DFT results

InPSr(110) surface [P4/nmm], 9.1 Å film / HSE12 / work function: 3.91 eV
PSeYZr [R3m], neutral point defect V<sub>Y</sub>, 28-atom cell, from the pure elements / BLYP (remark: doubtful: it includes the strain energy of another functional's geometry) / formation energy: 2.17 eV
GeSe2 [I-42d], W substituting for Ge, 1 in 10 / DFT-PBEsol / substitution energy: 1.27 eV
Pd<sub>2</sub>Ta [Immm], point defect Ti<sub>Ta</sub>, 1 in 9 / DFT-PBEsol / density of states within about 0.4 eV of the Fermi level: 0.603 states/eV per atom
CaFeNP(100) surface [P4/nmm], 7.3 Å film / DFT-PBEsol / mean distance to the nearest neighbour: 1.932 Å / distance between the film's outermost nuclei: 5.485 Å / shortest distance between two atoms: 1.611 Å
Cd<sub>2</sub>HgSSe<sub>2</sub> [P3m1] / PET-OMat-S (machine-learned potential) / lowest optical phonon at the zone centre (negative if imaginary): 25.47 cm⁻¹
NbCo3, (0001) film, about 14 Å thick / hybrid DFT (HSE06) (remark: doubtful) / work function: 4.65 eV
SrCu2As2 [P4/nmm] / r2SCAN+SOC / density of states within about 0.2 eV of the Fermi level: 0.344 states/eV per atom
PtS<sub>6</sub>V<sub>2</sub> [C2/m] / r2SCAN+D3(BJ) / volume: 17.4 Å³/atom
RbK2P [Fm-3m], (110) surface, 16.8 Å film / DFT (r2SCAN) / computed smallest direct gap: 0.706 eV
chalcopyrite magnesium germanium phosphide, point defect Ag<sub>Mg</sub>, 1 in 10 / PBEsol+D3(BJ) (remark: doubtful) / net spin moment of the cell: 0.307 μB / largest spin moment on one atom: 0.040 μB
double perovskite calcium magnesium tungstate(010) surface, 8.3 Å film / DFT-PBEsol / ionization potential: 5.62 eV